Simulation summary

crystal & space group & case & functional & result \\
\hline
hexagonal HfZr$_2$ & P$\bar{6}$2m, No. 189 & zirconium-site manganese (next to 6 Hf and 6 Zr), 1 in 24 & PBEsol & density of states within about 0.4 eV of the Fermi level 1.083 states/eV per atom; spin polarisation near the Fermi level 1.89 %; net spin moment of the cell 4.235 μB; largest spin moment on one atom 3.675 μB \\
monoclinic InSb$_3$Se$_6$ (010) & P2$_1$/m, No. 11 & 4.1 Å film & PBEsol & electron affinity 3.89 eV \\